DFT results

| Formula | Space group | System | Theory | Remark | Result |
|---|---|---|---|---|---|
| Ag2BeSnSe4 | I-42m | Ag vacancy | the study of a defect in DD-RSH-CAM (with r2SCAN+rVV10's lattice and size correction) | - | defect's acceptor level by DD-RSH-CAM, above the valence-band top 0.28 eV; defect's deepest level by DD-RSH-CAM, from the nearer band edge 0.28 eV |
| InGeSe3 | P-31m | O at an interstitial site | the study of a defect in DD-RSH-CAM (with r2SCAN+rVV10's lattice and size correction) | - | defect's acceptor level by DD-RSH-CAM, above the valence-band top 1.32 eV; defect's deepest level by DD-RSH-CAM, from the nearer band edge 0.33 eV |
| MgSnF4 | C2 | H at an interstitial site | the study of a defect in DD-RSH-CAM (with r2SCAN+rVV10's lattice and size correction) | - | defect's acceptor level by DD-RSH-CAM, above the valence-band top 3.46 eV; defect's deepest level by DD-RSH-CAM, from the nearer band edge 2.57 eV; interstitial hydrogen's donor level below the conduction-band bottom, by DD-RSH-CAM 2.57 eV; formation energy of interstitial H⁺ at the valence-band top, from H2 gas, by DD-RSH-CAM -1.46 eV |
| Cs2LiTbCl6 | Fm-3m | Cl monovacancy | the study of a defect in DD-RSH-CAM (with r2SCAN+rVV10's lattice and size correction) | 4f levels left out | defect's acceptor level by DD-RSH-CAM, above the valence-band top 7.16 eV; defect's deepest level by DD-RSH-CAM, from the nearer band edge 2.08 eV; anion vacancy's donor level below the conduction-band bottom, by DD-RSH-CAM 2.08 eV |
| β-InSe | P63/mmc | Li on In's site | the study of a defect in DD-RSH-CAM (with r2SCAN+rVV10's lattice and size correction) | - | defect's acceptor level by DD-RSH-CAM, above the valence-band top 1.28 eV; defect's deepest level by DD-RSH-CAM, from the nearer band edge 0.27 eV |
| monoclinic Cu2SiS3 | Cc | Al substituting for Si | the study of a defect in DD-RSH-CAM (with r2SCAN's lattice and size correction) | - | defect's acceptor level by DD-RSH-CAM, above the valence-band top 0.93 eV; defect's deepest level by DD-RSH-CAM, from the nearer band edge 0.93 eV |
| SnO | Pmn2_1 | Na substituting for Sn | a hydrogen-like model (on r2SCAN+rVV10's band mass) | a hydrogen-like estimate | defect's acceptor level by DD-RSH-CAM, above the valence-band top 0.07 eV; defect's deepest level by DD-RSH-CAM, from the nearer band edge 0.07 eV |
| MgHgSeS | R3m | interstitial O | the study of a defect in DD-RSH-CAM (with r2SCAN+rVV10's lattice and size correction) | - | defect's acceptor level by DD-RSH-CAM, above the valence-band top 1.41 eV; defect's deepest level by DD-RSH-CAM, from the nearer band edge 0.31 eV |
| Ag2HgSnTe3S | Cm | Ag-on-S antisite | a hydrogen-like model (on r2SCAN+rVV10's band mass) | a hydrogen-like estimate | defect's acceptor level by DD-RSH-CAM, above the valence-band top 0.03 eV; defect's deepest level by DD-RSH-CAM, from the nearer band edge 0.03 eV |
| beta-SnS | Cmcm | Na on Sn's site | a hydrogen-like model (on r2SCAN+rVV10's band mass) | a hydrogen-like estimate | defect's acceptor level by DD-RSH-CAM, above the valence-band top 0.00 eV; defect's deepest level by DD-RSH-CAM, from the nearer band edge 0.00 eV |
| realgar (As4S4) | - | H at an interstitial site | the study of a defect in DD-RSH-CAM (with r2SCAN+rVV10's lattice and size correction) | - | defect's acceptor level by DD-RSH-CAM, above the valence-band top 1.61 eV; defect's deepest level by DD-RSH-CAM, from the nearer band edge 1.42 eV; interstitial hydrogen's donor level below the conduction-band bottom, by DD-RSH-CAM 1.42 eV; formation energy of interstitial H⁺ at the valence-band top, from H2 gas, by DD-RSH-CAM 0.04 eV |
| ZB GaAs | - | Na substituting for Ga | the study of a defect in DD-RSH-CAM (with r2SCAN's lattice and size correction) | - | defect's acceptor level by DD-RSH-CAM, above the valence-band top 0.53 eV; defect's deepest level by DD-RSH-CAM, from the nearer band edge 0.75 eV |